compound	symmetry	case	theory	average distance from each atom to its closest neighbor [Å]	⟨dNN⟩ (Zr site, 6-fold coordination) [Å]
S2 Se2 Sn1 Zr1	P-3m1	lattice parameters set to TiSnS2Se2 values	HSE06+D3	2.576	2.595